| Crystal | Symmetry | System | Functional | Remark | Near-Fermi-level density of states (DOS, window half-width ≈ 0.4 eV) [states/eV per atom] |
|---|---|---|---|---|---|
| tetragonal BaMg6Sn2 | P4/mmm | Ag_Mg (14-fold site), site fraction 1/24 | DFT (PBEsol) | - | 0.355 |
| W2N3 | Cm | - | r2SCAN meta-GGA | doubtful: the average over energy may be far from the value at the Fermi level itself, and can even change the other way | 0.086 |
| monoclinic Ir2W2PO9 | Cm | large pair separation | optB88-vdW | - | 0.350 |
| orthorhombic Mo2IrRh5 | Amm2 | neutral Rh_Ir, simulation box of 32 atoms | DFT (PBEsol) | - | 0.772 |